Simulation summary

Crystal; Symmetry; Theory; N_V (300 K) [cm^-3]; E(VB) − E(VB−1) in the spin channel of the valence-band maximum [eV]; E_VBM − E_VBM(opposite spin) [eV]
trigonal Eu2Cs3Cl9; P-3m1; r2SCAN+rVV10; 1.6e+20; 0.00; 0.27
rhombohedral CeCsS2; R-3m; r2SCAN+rVV10; 2.4e+21; 2.05; 2.07